cubic CoNi3Si8 (Pm-3m, cubic), (110) plane strained biaxially by +1.6% by SevenNet-0 (machine-learned potential) → mean atomic volume 13.4 Å³/atom
half-Heusler ScNiBi (F-43m) by PW91 → computed minimum direct band gap 0.920 eV
tetragonal ordered Cs0.5Rb0.5H (P4/mmm, tetragonal) by PBE → hole eff. mass (directional harmonic avg.) 0.504 m_0, G_VRH 7.42 GPa, E_Hill 18.62 GPa, c11 43.24 GPa, c12 -2.86 GPa
tetragonal MoCoNiSi6 (I4mm, tetragonal) by PBE → a 3.642 angstrom, c 18.95 angstrom, volumetric mass density 5.050 g/cm3, mean nearest-neighbour distance 2.341 angstrom, smallest first-neighbour distance of molybdenum 2.587 angstrom, maximum first-shell bond length around molybdenum 2.631 angstrom